Simulation summary

Crystal	Symmetry	System	Theory	Result
Sc3Zr2Bi3	P63/mcm, No. 193	-	PBE	total magnetic moment per atom 0.00 Bohr magnetons per atom
BaThN2	P63/mmc	-	r2SCAN	theoretical density 8.40 g/cm³; energy above the lowest-energy combination of other phases -99 meV per atom; cohesive energy E_c 5.81 eV/atom
La2NSeF	I-4m2, No. 119	-	r2SCAN	clamped-ion dielectric permittivity ε(∞) 6.32; frequency of the softest optical mode at the Brillouin-zone center 60 1/cm; ω_max(Γ) with LO–TO splitting 550 1/cm
Li5AuN2	P-3m1, No. 164	element: Li, temperature: 600, vacancies: 2	PET-MAD, by classical dynamics	log₁₀ of the lithium self-diffusion coefficient (or its upper limit) from molecular dynamics with a universal machine-learning potential at 600 K with 2% of Li sites vacant -5.05 cm²/s; base-10 logarithm of the lithium ion conductivity (or its upper limit) at 600 K with 2% vacancies on the lithium sublattice from molecular dynamics using a universal machine-learning potential 0.58 S/cm; Li diffusion activation energy E_a (2% of Li sites vacant, MD with a universal MLIP) 0.14 eV
Ba3Mg2Au2Te2	R-3m	-	r2SCAN+rVV10	total magnetic moment per atom 0.00 Bohr magnetons per atom
BeO	F-43m, No. 216	-	HSE06	total magnetic moment per atom 0.00 Bohr magnetons per atom
InZrCl4F	C2/m	-	r2SCAN+rVV10	volume 28.6 Å³/atom
NaSbP2Se6	R3	-	r2SCAN	total magnetic moment per atom 0.00 Bohr magnetons per atom